Calculated properties

Calculations on Co1 Ge1 Hf1 (Pnma) (+1.2% equibiaxial strain in (001)) with PBEsol+DMFT yield a largest lasting moment of a d shell in the paramagnet of 0.225 μB, a largest instantaneous moment of a d shell of 1.423 μB and a mass enhancement of the quasiparticles of 1.310. With TASK, we obtain for Al2 Mg2 Mn1 S6 (C2/m) a largest spin moment on one atom of 4.522 μB. With DFT (r2SCAN), we obtain for Mo1 Pd8 V1 (P4/m) a formation energy of -0.15 eV per atom. Calculations on Fe7 Ni3 Pd1 Pt3 (P4mm) with PBEsol+SOC yield a density of states within about 0.4 eV of the Fermi level of 0.861 states/eV per atom, a largest spin moment on one atom of 2.802 μB and a largest orbital moment on one atom, in size of 0.063 μB. Calculations on BaNi2Si (Pmmn) with DFT (r2SCAN) yield a formation energy of -0.48 eV per atom. Calculations on Ca2GeS3 (C2/c) with HSE03 yield a calculated band gap of 2.75 eV. With DFT (LDA), we obtain for ScCoC (P42/mmc) (spins alternating (001) planes) a density of states within about 0.4 eV of the Fermi level of 0.673 states/eV per atom. With hybrid DFT (HSE06), we obtain for Ag1 O7 Sc1 V2 (C2) (uniaxial [100] strain of -2.4%, laterally clamped) a mean distance to the nearest neighbour of 1.781 Å, a shortest distance from Ag to its first shell of neighbours of 2.324 Å and a longest distance from Ag to its first shell of neighbours of 2.374 Å. With PET-OMat-S (machine-learned potential), we obtain for Ag3 Co1 (Pm-3m) a bulk modulus of 95 GPa. With optB86b-vdW, we obtain for CaLi2Ga (Fm-3m) a density of states within about 0.2 eV of the Fermi level of 0.730 states/eV per atom and a mean Fermi velocity of 3.529 10⁵ m/s. Calculations on Cd4GeTe5 (R-3m) with hybrid DFT (HSE06) yield a calculated band gap of 0.00 eV. Calculations on Ni2 Pt3 (P-1) (ISPIN = 1) with HSE12 yield a calculated band gap of 0.00 eV. With DFT (r2SCAN), we obtain for Au1 Pd1 (R-3m) a volume of 16.2 Å³ per atom. Calculations on BaPtSi3 (I4mm) (-1.5% biaxial strain in the (001) plane) with DFT (r2SCAN) yield a lowest optical phonon at the zone centre (negative if imaginary) of 120.2 cm⁻¹. With LMBJ, we obtain for Na2 S1 Se1 (P63mc) (under biaxial strain of +1.6% in the (10-10) plane, other dimensions fixed) a calculated smallest direct gap of 2.233 eV. With DFT (r2SCAN), we obtain for Li2 Pd1 Sr1 (Cmcm) an elastic Debye temperature of 225.2 K.